{"formula": "CaTa2O6", "sg": "P-31m", "xc": "PET-OMAD-S (machine-learned potential)", "Voigt–Reuss–Hill shear modulus [GPa]": 51.88, "E_VRH [GPa]": 134.3, "c11 [GPa]": 261.1, "c12 [GPa]": 133.9, "c13 [GPa]": 57.86, "c33 [GPa]": 105.1}
{"formula": "ScTaO4", "sg": "C2/m", "xc": "MACE-MPA-0 (machine-learned potential)", "remark": "without LO-TO splitting", "maximum zone-center phonon frequency (no LO-TO splitting) [1/cm]": 827}
{"formula": "TiPt2Ni", "sg": "#139", "xc": "r2SCAN", "bulk resistivity at room temperature [micro-ohm cm]": 15.9}
{"formula": "Ta2MoVC4", "sg": "#25", "xc": "PBEsol", "lowest Γ-point phonon frequency excluding acoustic modes (imaginary reported as negative) [1/cm]": 115.5, "electron-phonon coupling constant λ": 1.089, "electronic mean free path ℓ at 300 K [nm]": 1.593}